Calculated properties

crystal; case; theory; remark; result
EtOH adsorbed on zinc-blende ZnS(110), with one H2S for each top Zn, a third of them split into SH and H; adsorbed without dissociation, 0.82/nm²; rev-vdW-DF2//r2SCAN+rVV10; not checked against measurements; E_slab+ads − E_slab − E_ads,free -0.54 eV
adsorbed Al(CH3)3 on RhAl(110) (mixed Al/Rh termination, Al precoverage 15.8 nm⁻²); 1.01 nm² surface supercell; r2SCAN+rVV10//rev-vdW-DF2; the same calculation in rev-vdW-DF2 missed its lab check on clean surfaces; "chemisorption or physisorption energy (negative if bound) -1.16 eV; ΔE_ads relative to the clean surface (positive = weaker adsorption) 0.51 eV"
Al(dmap)Cl2 adsorbed on Al-terminated NiAl(100); dmap: 1-dimethylamino-2-propoxide; optB88-vdW//rev-vdW-DF2; the same calculation in rev-vdW-DF2 missed its lab check; "chemisorption or physisorption energy (negative if bound) -2.69 eV; formation energy w.r.t. solid Al and CH4, H2O, NH3, HCl and H2 gases -2.56 eV"
AlCl3 adsorbed on Al/Ir-terminated IrAl(110) precovered with 15.6 Ir per nm²; 1.02 nm² cell; r2SCAN+rVV10//rev-vdW-DF2; "the same calculation in rev-vdW-DF2 missed its lab check on clean surfaces; an adsorbed state may be short-lived"; "chemisorption or physisorption energy (negative if bound) -2.55 eV; ΔE_ads relative to the clean surface (positive = weaker adsorption) -0.26 eV"
CH2CH2CH2CH2CH2CH2CH2CH2 ring adsorbed on Rh(100); -; RPBE//rev-vdW-DF2; the same calculation in rev-vdW-DF2 missed its lab check; "chemisorption or physisorption energy (negative if bound) 0.48 eV; formation energy referenced to gas-phase CH4 and H2 7.27 eV"
acetylacetone (enol) adsorbed on AlN(0001), with OH on three in four of the top Al atoms and H2O on the rest; adsorbed without dissociation, 1.00/nm²; ωB97M-V//r2SCAN+rVV10; "not checked against measurements; the slab has an unscreened polarization field; the surface is metastable, as it has a lower form"; E_slab+ads − E_slab − E_ads,free -0.69 eV
Zr(NMe2)4 adsorbed on amorphous HfO2 with 6.7 F per nm²; adsorbed without dissociation, 0.84/nm²; r2SCAN+rVV10; "not checked against measurements; one small patch, and a learned potential made the glass; the surface is metastable, as it has a lower form"; E_slab+ads − E_slab − E_ads,free -3.00 eV
Cl2 on a suspended single layer of WSe2; adsorbed without dissociation, 0.66/nm²; r2SCAN+rVV10; not checked against measurements; E_slab+ads − E_slab − E_ads,free -0.29 eV
SiHCl3/chlorinated rutile-TiO2(110) (Cl_t 2.6 nm⁻², Cl_br 2.6 nm⁻²); adsorbed without dissociation, 0.87/nm²; ωB97M-V//r2SCAN+rVV10; "not checked against measurements; depends on the slab's thickness"; E_slab+ads − E_slab − E_ads,free -0.75 eV
GeH4 precursor or reactant on an unpassivated β-Si3N4(0001) surface; adsorbed without dissociation, 0.67/nm²; r2SCAN+rVV10; "not checked against measurements; the surface is metastable, as it has a lower form; at best metastable, as a reacted form is lower in r2SCAN+rVV10"; E_slab+ads − E_slab − E_ads,free -0.99 eV
Ti(CH3)2Cp2 adsorbed on N/Ti-terminated TiN(100); -; rev-vdW-DF2; this method missed its lab check; "chemisorption or physisorption energy (negative if bound) -0.87 eV; formation energy E_f with respect to solid titanium and gaseous CH4 and H2 10.58 eV"
SF6 on fluorinated bixbyite In2O3(111) (3.4 bridging F/nm²); adsorbed without dissociation, 0.56/nm²; ωB97M-V//r2SCAN+rVV10; not checked against measurements; E_slab+ads − E_slab − E_ads,free -0.44 eV
SiH4 on the Co/Si-terminated (100) surface of CoSi at an initial CO coverage of 3.4 nm⁻²; 1.17 nm² surface supercell; r2SCAN+rVV10//rev-vdW-DF2; "the same calculation in rev-vdW-DF2 missed its lab check on clean surfaces; it may split as it lands; the slab's lower magnetic state isn't used"; chemisorption or physisorption energy (negative if bound) -1.51 eV
O3 on hydroxylated α-Al2O3(0001) (5.1 terminal OH, 5.1 bridging OH per nm²); adsorbed without dissociation, 0.73/nm²; r2SCAN+rVV10; "not checked against measurements; a bond of the surface opens"; E_slab+ads − E_slab − E_ads,free -0.49 eV
SiHCl3 adsorbed on Si-terminated TaSi2(10-12) precovered with 7.9 CH3 per nm²; 1.53 nm² cell; rev-vdW-DF2; "this method missed its lab check on clean surfaces; the surface itself rearranges; the layer has a lower arrangement that the search missed"; chemisorption or physisorption energy (negative if bound) -0.37 eV
iPrOH adsorbed on α-cristobalite SiO2(101) with 4.9 F per nm²; coverage 0.61 per nm², intact; HSE06-D3//r2SCAN+rVV10; not checked against measurements; E_slab+ads − E_slab − E_ads,free -0.48 eV
NH3 adsorbed on Mo(321) with an Cl precoverage of 7.2 nm⁻²; 1.11 nm² surface supercell; RPBE//rev-vdW-DF2; the same calculation in rev-vdW-DF2 missed its lab check on clean surfaces; "chemisorption or physisorption energy (negative if bound) -0.63 eV; ΔE_ads relative to the clean surface (positive = weaker adsorption) 0.13 eV"
Ni(CH2CHCH2)2* on Si-terminated NiSi2(111) precovered by CH2CHCH2* at 5.2 nm⁻²; 1.15 nm² surface supercell; r2SCAN+rVV10//rev-vdW-DF2; "the same calculation in rev-vdW-DF2 missed its lab check on clean surfaces; the surface itself rearranges; it may split as it lands; the layer has a lower arrangement that the search missed; the search may have missed a lower arrangement of the layer"; chemisorption or physisorption energy (negative if bound) -0.63 eV
SiH2Cl2 adsorbed on a silicon-terminated C54 TiSi2(111) surface already carrying 1.7 C6H6 per square nanometer; 1.82 nm² surface supercell; r2SCAN+rVV10//rev-vdW-DF2; "the same calculation in rev-vdW-DF2 missed its lab check on clean surfaces; it may split as it lands"; chemisorption or physisorption energy (negative if bound) -0.67 eV
W(CO)6 on hydroxylated rutile SnO2(110) (4.7 terminal OH, 4.7 bridging OH per nm²); adsorbed without dissociation, 0.78/nm²; HSE06-D3//r2SCAN+rVV10; "not checked against measurements; depends on the slab's thickness"; E_slab+ads − E_slab − E_ads,free -0.53 eV
SiH3Cl adsorbed on Si-terminated CoSi2(111) precovered with 9.9 Cl per nm²; 1.12 nm² cell; RPBE//rev-vdW-DF2; "the same calculation in rev-vdW-DF2 missed its lab check on clean surfaces; the surface itself rearranges; the layer has a lower arrangement that the search missed; may include a further rebuilding of the surface"; "chemisorption or physisorption energy (negative if bound) 0.13 eV; ΔE_ads relative to the clean surface (positive = weaker adsorption) -0.01 eV"
acetylacetone (enol) adsorbed on Si(111), with one OH on each top Si atom; coverage 0.87 per nm², intact; RPBE-D3//r2SCAN+rVV10; "not checked against measurements; an idealized termination"; E_slab+ads − E_slab − E_ads,free -0.69 eV
EtOH adsorbed on bare monoclinic ZrO2(001); adsorbed without dissociation, 0.93/nm²; r2SCAN+rVV10; "the surface is metastable, as it has a lower form; at best metastable, as a reacted form is lower in r2SCAN+rVV10"; E_slab+ads − E_slab − E_ads,free -1.78 eV
cyclo-CH2CH2CH2CH2CH2/Ti5Si3(0001) (Si/Ti termination); -; RPBE//rev-vdW-DF2; "the same calculation in rev-vdW-DF2 missed its lab check; the program warned about an electronic state"; "chemisorption or physisorption energy (negative if bound) 0.58 eV; formation energy referenced to gas-phase CH4 and H2 4.68 eV"